DFT results

With LAK on r2SCAN geometries, we obtain for an O atom (bonded to 2 In and 1 Zn; to 2 In and 2 Zn without the defect; 2.65 Å from the defect) at interstitial H (charge +1; as a hydroxyl; nearest metals Zn at 2.5 Å, In at 2.6 Å, In at 2.7 Å, In at 3.1 Å and Zn at 3.1 Å) in a-InZnO (In:Zn = 2:1) (remark: such values missed their lab check; a learned potential made the glass; includes a lasting rearrangement of the glass) a C_Q (e²qQ/h) of ¹⁷O of 5.53 MHz.
With DFT-r2SCAN, we obtain for a Sn-for-Hf substitution next to the Cu interstitial in baddeleyite-type HfO2 (charge state -1) (remark: such values missed their lab check) an initial-state O 1s core-level binding energy shift relative to pristine bulk for an atom 2.1 Å from the defect center (3rd highest value among 3 inequivalent site types at that distance) of -0.54 eV, an initial-state ΔEB(O 1s) w.r.t. perfect crystal (one atom at r = 2.1 Å from defect center, 2nd highest value of 3 site types at this r) of -0.42 eV, an oxygen 1s initial-state core-level shift (CLS) in binding energy with respect to the pristine crystal, for the one atom with the highest value among 3 inequivalent types 2.1 Å from the center of the defect of -0.36 eV, an initial-state chemical shift of the oxygen 1s binding energy for one atom 2.5 Å from the centre of the defect, referenced to the perfect lattice of -0.79 eV, an oxygen 1s initial-state core-level shift (CLS) in binding energy with respect to the pristine crystal, for the one atom with the lower value among 2 inequivalent types 2.9 Å from the center of the defect of 0.40 eV and an O 1s BE shift vs. defect-free bulk in the initial-state approximation (single atom 2.9 Å from the defect centre, higher-valued of 2 environments at this distance) of 0.50 eV.
Calculations on Zr on Ta's site next to a vacancy of Ta in θ-TaN (space group P-6m2) (in the lowest form on its migration path) with RPBE (remark: a rival form or path lies close; not checked against measurements) yield an algebraically smallest eigenvalue of Pij, the elastic dipole tensor (positive if the crystal expands) of -15.6 eV, an intermediate eigenvalue of the elastic dipole tensor (positive for lattice expansion) of 1.8 eV and an elastic dipole tensor, max. principal value (> 0 for expansion) of 7.1 eV.
Calculations on a Fe-for-Ga substitution next to the Li interstitial in beta-Ga2O3 (space group #12) (ground-state structure at each charge state q) with DD-r2SCAN (remark: the pair may not be bound; the supercell may bias an open shell's anisotropy; not checked against measurements) yield a lowest diagonal component of the elastic dipole tensor in its principal axes, for charge state +2 and a Fermi level at the valence band edge (positive if it swells the crystal) of 1.2 eV, a second-largest principal value of the elastic dipole tensor Pij at q = +2 with the Fermi level at the valence band edge (positive sign for expansion) of 7.2 eV and a P_max(q = +2, EF = E_VBM), largest eigenvalue of the elastic dipole tensor (positive = expansion) of 10.1 eV.